First-principles data

Within LAK, Sr2Ni4Mg3Zn3 in P2/m (remark: doubtful: it includes the strain energy of another functional's geometry) is found to have a formation energy of -0.08 eV/atom.
Within PBEsol, TiAuAl in P63/mmc, no. 194 (under biaxial strain of +0.75% in the (10-10) plane) is found to have a volume of 16.1 Å³/atom.
Ti2Ag5 in I4/mmm, no. 139 (+0.75% axial strain in the [100] direction) was studied in EAM (force field), where its volume equals 17.5 Å³/atom.
ZrMo2 in Fd-3m, no. 227 (cell parameters taken from ZrCo2) was studied in r²SCAN, where its mean distance to the nearest neighbour equals 2.557 Å and its mean distance from the Mo site to its 6 nearest neighbours equals 2.418 Å.
Within r2SCAN+rVV10, NbSTe in Cm, no. 8 (external pressure of 3 GPa) is found to have a lattice constant a of 26.07 Å, a lattice constant b of 3.471 Å, a lattice constant c of 6.003 Å, a density of 6.281 g/cm³, a mean distance to the nearest neighbour of 2.554 Å and a shortest distance from S to its first shell of neighbours of 2.408 Å.
Y4Po3Te in Pm-3m, no. 221 was studied in HSE06, where its formation energy equals -1.23 eV/atom.
Ti3Ni in I4/mmm, no. 139 was studied in PBEsol, where its volume equals 14.6 Å³/atom.
K2TcFCl5 in I4mm, no. 107 was studied in r²SCAN, where its density of states within about 0.2 eV of the Fermi level equals 1.289 states/eV per atom.
Within PBEsol, BaCaSn2O6 in P4/mmm, no. 123 is found to have a volume of 13.5 Å³/atom.
Y3PdNiCuAl3 in P-6, no. 174 was studied in TM, where its formation energy equals -0.61 eV/atom.
Na2VS2F in C2/m, no. 12 (external pressure of 16 GPa) was studied in r²SCAN, where its density of states within about 0.4 eV of the Fermi level equals 0.273 states/eV per atom and its largest spin moment on one atom equals 1.434 μB.
In experiments on AlAs (F-43m), the shear modulus is 44 GPa, the Young's modulus is 116 GPa and the Poisson's ratio is 0.27. AlAs in Pa-3 was studied in GFN1-xTB (tight binding), where its shear modulus (Hill average) equals 35.49 GPa, its Young's modulus (Hill average) equals 90.50 GPa, its elastic constant C11 equals 115.7 GPa, its elastic constant C12 equals 42.68 GPa, its elastic constant C44 equals 34.82 GPa and its Poisson's ratio (Hill average) equals 0.275.